Simulation summary

4H-carborundum, Ge_Si, 4H, hex. Si lattice site, uncharged, 1E+20 defects/cc; r²SCAN + T-matrix and Boltzmann transport (remark: this method missed its lab check); mean phonon scattering rate at 2 THz due solely to defect-induced IFC changes: 0.0018 ns⁻¹; mean phonon scattering rate at 3 THz due solely to defect-induced IFC changes: 0.011 ns⁻¹; mean phonon scattering rate at 4 THz due solely to defect-induced IFC changes: 0.047 ns⁻¹; mean phonon scattering rate at 6 THz due solely to defect-induced IFC changes: 0.47 ns⁻¹; mean phonon scattering rate at 8 THz due solely to defect-induced IFC changes: 4.4 ns⁻¹; mean phonon scattering rate at 12 THz due solely to defect-induced IFC changes: 5.9 ns⁻¹